With r2SCAN+U, by a search for non-collinear orders, we obtain for V₃MoO₆ [R3] a M_tot (noncollinear) of 0.00 μB per formula unit.

With r2SCAN+U, we obtain for MnGa₂F₆ [Pnma] a magnetic moment per atom of 0.00 μB per atom.

Calculations on a (110) slab of L10 CuAu with r2SCAN meta-GGA yield an electron work function of 4.88 eV.

Calculations on a (231) slab of FePd₄ [I4/m] with r2SCAN meta-GGA yield an electron work function of 4.71 eV.